Calculated properties

At the r2SCAN level, Ti₄Mo₃ [Cm] (at 15 GPa) shows a longest Mo bond length in the first coordination shell of 3.236 Å and a volumetric strain of -7.736 %.
At the r2SCAN level, Ta₅Mo [Cmmm] (at 16 GPa) shows a longest Mo bond length in the first coordination shell of 2.779 Å and a volumetric strain of -6.487 %.